Calculated properties

Within r²SCAN, the neutral Cu vacancy (V_Cu) in CaY2Cu intermetallic in P4/mmm, No. 123 (32-atom cell) is found to have a density of states within about 0.4 eV of the Fermi energy of 1.093 states/eV per atom. TiVWFe7Co2 in Cm, No. 8 was studied in GGA-PBEsol, where its mean Co–neighbor distance (12 nearest neighbors) equals 2.496 Å and its mean Fe–neighbor distance (12 nearest neighbors) equals 2.500 Å. Within GGA-PBEsol, the neutral vanadium vacancy (Vac_V) in strontium vanadium nitride (Sr3VN3) in Cmcm, No. 63 (28-atom cell, from the pure elements) is found to have an E_form of 6.98 eV. Within SOGGA, Li substituting for Zn (next to 4 Co and 8 Zn) in MnCoZn2 in P4mm (1 in 16) (remark: doubtful: it includes the strain energy of another functional's geometry) is found to have a ΔE_sub of 0.43 eV.